Simulation summary

Formula, Space group, Case, experiment, Functional, Remark, Magnetic moment [μB per atom]
manganese nickel phosphide MnNiP, No. 189, -0.8% isotropic strain within the (11-20) plane, -, DFT (PBEsol), -, 0.74
V3Ta3C4, P-3m1, at 5 GPa, -, DFT (PBE), -, 0.16
manganese titanium tin oxide MnTi2SnO6, No. 146, +2% isotropic strain within the (0001) plane, -, DFT (PBE), -, 0.50
aluminum vanadium telluride AlVTe4, -, "two-dimensional structure, in-plane strain: +0.8%, biaxial", -, DFT (PBEsol), -, 0.16
CrMnV2O8, C2/m, +0.5% biaxial strain in the (001) plane, -, DFT (PBE), -, 0.58
V2W2SSe7, P3m1, -, -, r2SCAN+D3(BJ)-ATM, -, 0.16
intermetallic Co3Cu2, No. 156, "biaxially strained by +2% in the (0001) plane, cell otherwise fixed", -, DFT (PBEsol), -, 0.98
manganese iron silver oxide Mn4Fe3AgO12, No. 204, -, -, PBE+U, -, 0.05
WTi2ReS8, P-6m2, -, -, vdW-DF-C09, -, 0.03
intermetallic MnCoPd3Ni3, No. 115, -1% uniaxial deformation along [001], -, DFT (PBEsol), -, 1.07
lead vanadium hydride PbVH8, No. 38, -, -, DFT (PBEsol), not the ground state, 0.27
hafnium titanium vanadium nitride HfTiVN3, No. 12, -, -, LDA (VWN), -, 0.00
cesium nickel iodide CsNiI3, No. 194, -, -, DFT (r2SCAN), -, 0.00
vanadium iron nitride VFe3N, No. 221, -, -, rSCAN, doubtful, 0.84
intermetallic MnCoNi6, No. 123, -1.6% isotropic strain within the (001) plane, -, optB88-vdW, -, 1.07
alpha′-FeCo, -, -, "saturation moment per atom = 2.35 μB (CsCl type (B2), atomically ordered)", DFT (r2SCAN), -, 2.38
vanadium cobalt silicide V3Co2Si, No. 227, -, -, DFT (PBE), -, 0.00
titanium(III) oxyfluoride (TiOF), No. 166, +1% isotropic strain within the (0001) plane, -, AM05, -, 0.33
calcium lanthanum cobalt oxide CaLaCo2O6, No. 225, -, -, DFT (PBE), -, 0.39
europium scandium nickel germanide Eu2Sc2Ni7Ge2, No. 55, -, -, PBE+U, -, 1.09
Mn2PdSSe2, P3m1, on the lattice of Mn2NiSSe2, -, DFT (PBE), -, 1.31
thortveitite-type manganese(II) pyrophosphate, No. 12, -0.5% isotropic strain within the (100) plane, -, hybrid DFT (HSE06), -, 0.91
barium mercury iron sulfide Ba2HgFeS4, No. 123, +1% isotropic strain within the (110) plane, -, HSEsol, -, 0.46
A15 NiV3, -, constrained to the V3Pt lattice, -, DFT (PBEsol), -, 0.00